LAK on r2SCAN geometries run on melt-quenched amorphous InGaZnO4 (quench rate 3 K/ps), O atom (bonded to 2 Ga and 1 Zn; 2.69 Å from the defect) at an O vacancy (charge +2; the missing O was bonded to 1 In, 1 Ga and 2 Zn; nearest metals Zn at 2.1 Å, Zn at 2.2 Å, Ga at 2.2 Å, In at 2.3 Å and Ga at 2.9 Å) (remark: such values missed their lab check; a learned potential made the glass) finished: NQCC C_Q for ¹⁷O = 4.62 MHz